Computed values

Formula; Space group; Case; Functional; Remark; Result; measured
(001)-oriented monoclinic SbP5 surface; P21/m; 16.3 Å film; PBEsol+D3(BJ); -; electronic DOS in a window of about ±0.2 eV centered on the Fermi energy 0.077 states/eV per atom; -
orthorhombic-I HfO2; Pbca; (010) surface, 10.0 Å film; r2SCAN; -; conduction band minimum below the vacuum level 3.07 eV; HfO2 (phase not stated): electron affinity = 2.7 eV
orthorhombic Si6C5Ge; C222; boron substituting for carbon (site 3 of 3), 1 in 20; LDA; doubtful: it includes the strain energy of another functional's geometry; energy of substitution 0.55 eV; -
(110)-oriented orthorhombic CuAgCa4N2 surface; Amm2; 5.7 Å film; r2SCAN; -; conduction band minimum below the vacuum level 2.93 eV; -
monoclinic ordered Mg0.25Cd0.75S0.5Te0.5; Cm; -; PBEsol; doubtful; static k value 10.4; -
RhPtCoAl3; P4mm; -; PBEsol; -; "lattice parameter a 2.974 angstrom; lattice parameter c 8.784 angstrom; ρ 9.357 g cm⁻³; average nearest-neighbour interatomic distance 2.531 angstrom; mean Rh–neighbor distance (14 nearest neighbors) 2.742 angstrom"; -
rhombohedral LaRb3Cl6; R-3; barium substituting for lanthanum, 1 in 4; r²SCAN+D3(BJ); -; "net μ_spin per cell 1 μB; largest local magnetic moment (spin contribution) 0.128 μB"; -
monoclinic lanthanum orthoantimonate (LaSbO4); C2/c; barium substituting for lanthanum, 1 in 8; DD-PBE0; -; "calculated largest gap near EF 3.268 eV; calculated electronic gap between occupied and empty levels 0.681 eV; net μ_spin per cell 1 μB; largest local magnetic moment (spin contribution) 0.368 μB"; -
(010)-oriented monoclinic TiY5N6 surface; C2/m; 10.1 Å film; PBEsol; -; electronic DOS in a window of about ±0.2 eV centered on the Fermi energy 0.269 states/eV per atom; -
(001)-oriented tetragonal Cr2TeO6 surface; P42/mnm; 18.3 Å film; SevenNet-l3i5 (machine-learned potential); -; surface energy σ 1.92 J m-2; -
triclinic GaIn3La3; P-1; neutral lanthanum vacancy (8-fold site), 28-atom cell; PBEsol; -; electronic DOS in a window of about ±0.4 eV centered on the Fermi energy 0.889 states/eV per atom; -
BaSr2Ca4; P3m1; -; PBEsol; -; "electronic DOS in a window of about ±0.2 eV centered on the Fermi energy 1.352 states/eV per atom; G_VRH 7.30 GPa; isotropic Young's modulus in the Voigt–Reuss–Hill (VRH) scheme 18.69 GPa; C11 24.24 GPa; C12 12.02 GPa; C13 4.95 GPa"; -
(10-11)-oriented rhombohedral AgAsO3 surface; R-3; 12.4 Å film; HISS; -; conduction band minimum below the vacuum level 4.71 eV; -
(110)-oriented tetragonal ordered MgSe0.5Te0.5 surface; I-42d; 8.8 Å film; r²SCAN+D4; -; surface energy σ 0.51 J m-2; -
tetragonal potassium magnesium chloride (KMgCl3); P4/mbm; tellurium substituting for chlorine (4-fold site), 1 in 24; PBEsol; -; "net μ_spin per cell 1 μB; largest local magnetic moment (spin contribution) 0.495 μB"; -
BaMgBiH; P3m1; (11-20) surface, 7.2 Å film; PET-OMAD-S (machine-learned potential); -; surface energy σ 0.59 J m-2; -